Calculated properties

CuI in P4/nmm, sheet, 1 layer; LDA (remark: doubtful); hole mass (harmonic mean over directions): 0.684 m_e
rock-salt zirconium mononitride (110) in Fm-3m, 4.8 Å film; PBE; work function: 3.07 eV; vs experiment: ZrN (Fm-3m): work function = 3.9 eV
HfTi2N3 in Immm; LDA; density of states within about 0.4 eV of the Fermi level: 0.417 states/eV per atom
TaNbP2O10 in P4mm; B3LYP; computed band gap: 5.02 eV
Cd3Zn3S4Se2 in P3m1, Ga_Cd (site 2 of 3), 1 in 9; LDA (remark: doubtful: it includes the strain energy of another functional's geometry); substitution energy: 0.71 eV
ScGa2AlO6 in R3; PBE; formation energy: -2.49 eV/atom
In2Al5 (100) in C2/m, 8.9 Å film; LDA; mean distance to the nearest neighbour: 2.800 Å; distance between the film's outermost nuclei: 8.111 Å; shortest distance between two atoms: 2.716 Å
WSiC2 in R3m, V_C^× (3-fold site), 28-atom cell, from the pure elements; PET-MAD-S 1.6 (machine-learned potential); formation energy: 2.00 eV